First-principles data

compound; space group; functional; V/N [A^3/atom]
Ge1 La2 Na2 O10 Ti2; I4/mmm; r²SCAN; 12.2
RbSc2ThTe2; P4/mmm; r²SCAN; 29.5